DFT results

When V_O defect in amorphous In-Sn oxide, In/Sn = 1/1 (O site with 1 In + 3 Sn neighbours, averaged over 3 sites) is calculated with HSE06 (remark: a learned potential made the glass; not checked against measurements), the lowest single-hop migration barrier of the vacancy in charge state +2 is 0.74 eV. When F interstitial in amorphous In-Ga-O (In:Ga = 1:5) (mean over 7 sites with 1 In + 1 Ga around the defect's anion) is calculated with HSE06 (remark: a learned potential made the glass; not checked against measurements; a lower hop is often missed; one hop doesn't show how mobile it is), the minimum E<sub>a</sub> for a single F hop (q = -1) is 0.83 eV. We ran DD-PBE0 on an interstitial N2 molecule in amorphous In-Ga-Zn oxide (In:Ga:Zn = 3:1:2) (mean over sites beside voids) (remark: a learned potential made the glass; not checked against measurements; a lower hop is often missed; one hop doesn't show how mobile it is) and found that its minimum activation energy for a single N<sub>2</sub> diffusion jump in the 0 charge state is 1.66 eV. We ran HSE06 on O-vacancy defect in a-In-Ga-Zn-O of metal composition In:Ga:Zn = 2:1:2 (atomic) (site-averaged, N = 5, O-site neighbors: 2 In, 1 Ga, 1 Zn) (remark: a learned potential made the glass; not checked against measurements) and found that its lowest single-hop migration barrier of the vacancy in charge state +2 is 0.76 eV. When H_i in a-In-Sn-Zn-O (In:Sn:Zn = 4:1:1) (mean across sites) is calculated with HISS (remark: a learned potential made the glass; not checked against measurements; only 5 of 18 sites gave a value; in r2SCAN it would probably ionise first at some sites; a larger cell would probably lower r2SCAN's barrier at most sites), the minimum barrier for a single hop converting M–H to hydroxyl, q = -1 is 1.06 eV. When a substitutional fluorine impurity (F_O) in amorphous In-Ga-Zn-O of composition In:Ga:Zn = 5:1:3 (mean across sites) is calculated with r²SCAN (remark: a learned potential made the glass; not checked against measurements; a lower hop is often missed; one hop doesn't show how mobile it is), the minimum E<sub>a</sub> for a single F hop (q = +1) is 1.41 eV. When hydrogen interstitial in a-InGaZnO<sub>4</sub> (averaged over 10 sites with the hydroxyl O coordinated by 1 In and 2 Zn) is calculated with HSE06 (remark: a learned potential made the glass; not checked against measurements), the lowest single-hop barrier, charge +1, proton hopping to another O is 0.74 eV. When molecular N<sub>2</sub> at an interstitial site in a-Ga-Zn-O (Ga:Zn atomic ratio 1:5) (mean over near-void sites) is calculated with r²SCAN (remark: a learned potential made the glass; not checked against measurements; a lower hop is often missed; one hop doesn't show how mobile it is), the minimum activation energy for a single N<sub>2</sub> diffusion jump in the 0 charge state is 1.48 eV.